Calculated properties

Task: estimate the PET-OMat-S (machine-learned potential) result for Mo3IrN [Pm-3m].
Answer: longitudinal speed of sound in a polycrystal 6.274 km/s, transverse speed of sound in a polycrystal 3.358 km/s and elastic Debye temperature 468.2 K

Task: estimate the PET-MAD-S 1.6 (machine-learned potential) result for zinc blende CdSe.
Answer: longitudinal speed of sound in a polycrystal 3.521 km/s, transverse speed of sound in a polycrystal 1.662 km/s and elastic Debye temperature 181.5 K
In experiments on CdSe (P63mc), the longitudinal speed of sound is 3.86 km/s (single crystal, 300 K, piezoelectrically active mode), the transverse speed of sound is 1.54 km/s (single crystal, 300 K, piezoelectrically active shear mode) and the Debye temperature is 181 K.

Task: estimate the MACE-MPA-0 (machine-learned potential) result for quaternary Heusler MnRhCoSn [F-43m].
Answer: longitudinal speed of sound in a polycrystal 5.105 km/s, transverse speed of sound in a polycrystal 2.400 km/s and elastic Debye temperature 328.2 K

Task: estimate the MACE-MPA-0 (machine-learned potential) result for CoNiAl4O8 [F-43m] (remark: not the ground state).
Answer: longitudinal speed of sound in a polycrystal 8.198 km/s, transverse speed of sound in a polycrystal 4.162 km/s and elastic Debye temperature 649.0 K

Q: What does MACE-MPA-0 (machine-learned potential) give for YGaO3 [Pm-3m]?
A: The longitudinal speed of sound in a polycrystal is 7.192 km/s, the transverse speed of sound in a polycrystal is 3.925 km/s and the elastic Debye temperature is 580.1 K.

Task: estimate the DFT-PBEsol result for Mn4CoPtNi4 [P4/m] (remark: not the ground state).
Answer: longitudinal speed of sound in a polycrystal 5.467 km/s, transverse speed of sound in a polycrystal 3.017 km/s and elastic Debye temperature 441.8 K

Task: estimate the SevenNet-0 (machine-learned potential) result for Na4Ta3NbO12 [Im-3m].
Answer: longitudinal speed of sound in a polycrystal 7.329 km/s, transverse speed of sound in a polycrystal 4.071 km/s and elastic Debye temperature 578.7 K

Task: estimate the PET-OMat-S (machine-learned potential) result for Pd3Sb [Pm-3m].
Answer: longitudinal speed of sound in a polycrystal 4.134 km/s, transverse speed of sound in a polycrystal 1.759 km/s and elastic Debye temperature 231.8 K

Q: What does SevenNet-l3i5 (machine-learned potential) give for PdNi4Ag [F-43m]?
A: The longitudinal speed of sound in a polycrystal is 5.565 km/s, the transverse speed of sound in a polycrystal is 2.740 km/s and the elastic Debye temperature is 390.3 K.

Task: estimate the PET-OMat-S (machine-learned potential) result for NbRh4Al [F-43m].
Answer: longitudinal speed of sound in a polycrystal 5.706 km/s, transverse speed of sound in a polycrystal 2.747 km/s and elastic Debye temperature 368.4 K

Task: estimate the PET-OMat-S (machine-learned potential) result for ZrIr7 [Fm-3m].
Answer: longitudinal speed of sound in a polycrystal 5.173 km/s, transverse speed of sound in a polycrystal 2.999 km/s and elastic Debye temperature 400.9 K

Task: estimate the DFT (r2SCAN) result for VCrB4 [Pmma].
Answer: longitudinal speed of sound in a polycrystal 10.39 km/s, transverse speed of sound in a polycrystal 6.605 km/s and elastic Debye temperature 1090 K

Q: What does DFT-PBEsol give for Hf5Mn4Ru [P4/mmm]?
A: The longitudinal speed of sound in a polycrystal is 4.612 km/s, the transverse speed of sound in a polycrystal is 2.411 km/s and the elastic Debye temperature is 322.0 K.

Q: What does DFT-PBEsol give for Mg2SiSe4 [Fd-3m]?
A: The longitudinal speed of sound in a polycrystal is 4.950 km/s, the transverse speed of sound in a polycrystal is 2.643 km/s and the elastic Debye temperature is 313.8 K.

Q: What does MACE-MPA-0 (machine-learned potential) give for Pd3Al [Pm-3m]?
A: The longitudinal speed of sound in a polycrystal is 4.825 km/s, the transverse speed of sound in a polycrystal is 2.415 km/s and the elastic Debye temperature is 326.7 K.

Task: estimate the DFT (r2SCAN) result for Pd7Hg [Fm-3m].
Answer: longitudinal speed of sound in a polycrystal 4.263 km/s, transverse speed of sound in a polycrystal 1.852 km/s and elastic Debye temperature 249.2 K